one HF molecule on free-standing graphene with a four-atom hole (one C and its three neighbours); transition-state theory on r2SCAN+rVV10 (remark: not checked against measurements; assumes that the spin changes freely; rough, by a factor of ten or more; no tunnelling); log₁₀ of the per-pore translocation rate in s⁻¹ from gas at 25 °C and 1 bar: -26.6; log10 of the pre-exponential factor in s⁻¹ for permeation per pore from the gas at 1 bar and 25 °C: 4.4; log₁₀ of the per-pore translocation rate in s⁻¹ from gas at 400 °C and 1 bar: -9.0; log10 of the pre-exponential factor in s⁻¹ for permeation per pore from the gas at 1 bar and 400 °C: 4.7
one He atom on free-standing monolayer 1H-MoS2 with a vacancy of one Mo and three of its S neighbours (cut from the upper face); transition-state theory on HSE06-D3(BJ) on r2SCAN+rVV10 geometries (remark: not checked against measurements; the defect has reconstructed, with an atom moved to another site; rough, by a factor of ten or more; no tunnelling); log₁₀ of the per-pore translocation rate in s⁻¹ from gas at 25 °C and 1 bar: -28.2; log₁₀ of the per-pore translocation rate in s⁻¹ from gas at 400 °C and 1 bar: -8.7
one Si atom on free-standing monolayer h-BN with a vacancy cluster of one B and its three nearest neighbours; transition-state theory on HSE06-D3(BJ) on r2SCAN+rVV10 geometries (remark: not checked against measurements; bonds of the sheet break open; only between two bound sites, not for getting free; leaving the opening costs more; rough, by a factor of ten or more; no tunnelling); log10 of the jump frequency in s⁻¹ from the landing site over the through-membrane barrier at 25 °C: -14.9; log10 of the jump frequency in s⁻¹ from the landing site over the through-membrane barrier at 400 °C: 0.5
single Ne atom on a freestanding 1H-WSe2 monolayer with one Se vacancy in the top surface; transition-state theory on r2SCAN+rVV10 (remark: not checked against measurements; bonds of the sheet break open; new bonds form within the sheet; rough, by a factor of ten or more; no tunnelling); log₁₀ of the per-pore translocation rate in s⁻¹ from gas at 25 °C and 1 bar: -111.8; log10 of the pre-exponential factor in s⁻¹ for permeation per pore from the gas at 1 bar and 25 °C: 5.8; log₁₀ of the per-pore translocation rate in s⁻¹ from gas at 400 °C and 1 bar: -46.0; log10 of the pre-exponential factor in s⁻¹ for permeation per pore from the gas at 1 bar and 400 °C: 6.1